Calculated properties

formula & system & method & remark & result \\
\hline
methylated amorphous SiO2 (a model of SiOCH), with 2.8 Si-CH3 and 1.4 OH per nm² & tris(acetylacetonato)ruthenium adsorbed on a full inhibitor layer of acetic acid (bound by AcOH + OH* → C2H3O2* + H2O; 0.7 per nm²), 1.45 nm² cell, gas at 10 Pa & transition-state theory on HSE06-D3(BJ)//r2SCAN+rVV10 & not checked against measurements; crowded by its periodic images; one patch of a glass that a learned potential made; the slab may have a lower form; with estimated vibrations & log10 of the equilibrium fractional coverage by the intact molecule, ignoring reactions (250 °C) -4.9 \\
AlN(0001) with three NH2 and one NH3 per four surface Al atoms & tris(acetylacetonato)ruthenium adsorbed, 1.00 nm² periodic slab, gas held at 10 Pa & transition-state theory on r2SCAN+rVV10 & not checked against measurements; crowded by its periodic images; the polar slab has an unscreened field & log10 of the equilibrium fractional coverage by the intact molecule, ignoring reactions (250 °C) -8.8 \\
amorphous Si3N4 with 4.3×10¹⁴ cm⁻² NH2 and 4.3×10¹⁴ cm⁻² NH & dichlorodimethylsilane adsorbed, 1.16 nm² periodic slab, gas held at 10 Pa & transition-state theory on r2SCAN+rVV10 & not checked against measurements; one patch of a glass that a learned potential made; the slab has a lower form & log10 of the equilibrium fractional coverage by the intact molecule, ignoring reactions (250 °C) -8.7 \\
clean (0001) facet of Ru & tricarbonyl(trimethylenemethane)ruthenium adsorbed on a full inhibitor layer of 2,2,6,6-tetramethyl-3,5-heptanedione (enol) (bound by Hthd → C11H19O2* + ½ H2; 1.9 per nm²), 1.57 nm² periodic slab, gas held at 10 Pa & transition-state theory on optB88-vdW//r2SCAN+rVV10 & not checked against measurements; the adsorbed precursor has a lower state, perhaps behind a barrier; with estimated vibrations & log10 of the equilibrium fractional coverage by the intact molecule, ignoring reactions (250 °C) -7.4 \\
a-HfO2 with an OH site density of 6.7 sites/nm² & (cyclopentadienyl)tris(dimethylamido)hafnium adsorbed on a full inhibitor layer of isopropanol (bound by iPrOH + OH* → C3H7O* + H2O; 5.0 per nm²), 1.19 nm² periodic slab, gas held at 10 Pa & transition-state theory on ωB97M-V//r2SCAN+rVV10 & not checked against measurements; one patch of a glass that a learned potential made; with estimated vibrations & log10 of the equilibrium fractional coverage by the intact molecule, ignoring reactions (250 °C) -7.5 \\
clean (110) facet of W & bis(cyclopentadienyl)dimethylhafnium adsorbed on a full inhibitor layer of butanal (bound by butanal → C4H7O* + ½ H2; 4.0 per nm²), 1.48 nm² periodic slab, gas held at 10 Pa & transition-state theory on optB88-vdW//r2SCAN+rVV10 & not checked against measurements; with estimated vibrations & log10 of the equilibrium fractional coverage by the intact molecule, ignoring reactions (250 °C) -8.6 \\
4H-SiC(0001), with one H on each top Si atom & aniline adsorbed, 0.98 nm² cell, gas at 10 Pa & transition-state theory on rev-vdW-DF2//r2SCAN+rVV10 & not checked against measurements; on the hexagonally stacked one of this polytype's two terraces & log10 of the equilibrium fractional coverage by the intact molecule, ignoring reactions (250 °C) -8.9 \\
bare Mo(110) & tricarbonyl(cycloheptatriene)molybdenum adsorbed on a full inhibitor layer of (dimethylamino)trimethylsilane (bound by SiMe3(NMe2) → SiC5H14N* + ½ H2; 2.0 per nm²), 1.54 nm² cell, gas at 10 Pa & transition-state theory on rev-vdW-DF2//r2SCAN+rVV10 & not checked against measurements; it binds more strongly between the inhibitors; with estimated vibrations & log10 of the equilibrium fractional coverage by the intact molecule, ignoring reactions (250 °C) -10.1 \\
clean (111) facet of Cu & bis(ethylcyclopentadienyl)ruthenium adsorbed on a full inhibitor layer of 1,3-dimethylimidazol-2-ylidene (bound by IMe → C5H7N2* + ½ H2; 3.4 per nm²), 1.48 nm² periodic slab, gas held at 10 Pa & transition-state theory on rev-vdW-DF2//r2SCAN+rVV10 & not checked against measurements; with estimated vibrations & log10 of the equilibrium fractional coverage by the intact molecule, ignoring reactions (250 °C) -9.3 \\
m-ZrO2(-111) hydroxylated with 4.5 bridging OH nm⁻² & tricarbonyl(2,3-dimethylbutadiene)ruthenium adsorbed, 1.33 nm² periodic slab, gas held at 10 Pa & transition-state theory on ωB97M-V//r2SCAN+rVV10 & not checked against measurements & log10 of the equilibrium fractional coverage by the intact molecule, ignoring reactions (250 °C) -5.0 \\
a-Al2O3 with an OH site density of 7.2 sites/nm² & MoOCl4 adsorbed on a full inhibitor layer of acetic acid (bound by AcOH + OH* → C2H3O2* + H2O; 5.4 per nm²), less one molecule per cell,, 1.11 nm² periodic slab, gas held at 10 Pa & transition-state theory on r2SCAN+rVV10 & not checked against measurements; one patch of a glass that a learned potential made; the reference layer relaxed to a lower form; the slab has a lower form; with estimated vibrations & log10 of the equilibrium fractional coverage by the intact molecule, ignoring reactions (400 °C) -5.8 \\
a-TiO2 with an OH site density of 4.1 sites/nm² & tricarbonyl(trimethylenemethane)ruthenium adsorbed on a full inhibitor layer of butanethiol (bound by BuSH + OH* → C4H9S* + H2O; 2.7 per nm²), less one molecule per cell,, 1.46 nm² periodic slab, gas held at 10 Pa & transition-state theory on ωB97M-V//r2SCAN+rVV10 & not checked against measurements; one patch of a glass that a learned potential made; with estimated vibrations & log10 of the equilibrium fractional coverage by the intact molecule, ignoring reactions (250 °C) -8.0 \\
bare (100) face of TiN & MoF6 adsorbed on a full inhibitor layer of 3-hexyne (bound by hexyne → C6H9* + ½ H2; 2.8 per nm²), 1.78 nm² periodic slab, gas held at 10 Pa & transition-state theory on rev-vdW-DF2//r2SCAN+rVV10 & not checked against measurements; its electronic state is in doubt; with estimated vibrations & log10 of the equilibrium fractional coverage by the intact molecule, ignoring reactions (400 °C) 0.0 \\
bare C54-TiSi2(001) & Mo(C6H6)2 adsorbed, 1.57 nm² cell, gas at 10 Pa & transition-state theory on r2SCAN+rVV10 & not checked against measurements; a lower, reacted state exists; a structure isn't fully relaxed; the slab has a lower form & log10 of the equilibrium fractional coverage by the intact molecule, ignoring reactions (250 °C) -3.9 \\
H-passivated Si(110) with a single H bonded to every outermost Si atom & SnCl4 adsorbed, 1.25 nm² periodic slab, gas held at 10 Pa & transition-state theory on HSE06-D3(BJ)//r2SCAN+rVV10 & not checked against measurements & log10 of the equilibrium fractional coverage by the intact molecule, ignoring reactions (250 °C) -8.2 \\
amorphous Ta2O5 with 4.7 OH per nm² & aniline adsorbed, 1.27 nm² cell, gas at 10 Pa & transition-state theory on HSE06-D3(BJ)//r2SCAN+rVV10 & not checked against measurements; one patch of a glass that a learned potential made; the slab has a lower form & log10 of the equilibrium fractional coverage by the intact molecule, ignoring reactions (250 °C) -0.1 \\